Calculated properties

| Formula | System | Functional | Remark | ⟨M–O⟩ bond length of 4-coordinated surface O atoms [Å] | Average net atomic charge (Bader) of surface oxygen with 4 cation neighbors [e] | Average bond length of surface OH bonded to 1 metal atom [Å] | Average Bader charge per surface OH with 1 cation neighbor [e] | ⟨dM–OH⟩ for surface μ_2-OH [Å] | Average q_Bader of surface OH bound to 2 cations [e] |
|---|---|---|---|---|---|---|---|---|---|
| unsupported (100) nanosheet comprising 6 cationic layers of antipolar Pbca-HfO2 | indexed on a 10.0 × 5.2 × 5.0 Å cell, with 3 H2O taken up on each face per 26 Å² cell | r2SCAN+rVV10 | not checked against measurements | 2.16 | -1.34 | 2.02 | -0.67 | 2.13 | -0.68 |
| unsupported 6-cation-layer (010) slab cleaved from ferroelectric o-Hf0.5Zr0.5O2 (Pca21) | polar axis c, Hf and Zr in alternate planes, with 2 H2O taken up on each face per 27 Å² cell | r2SCAN+rVV10 | not checked against measurements | 2.17 | -1.34 | 2.01 | -0.66 | 2.16 | -0.68 |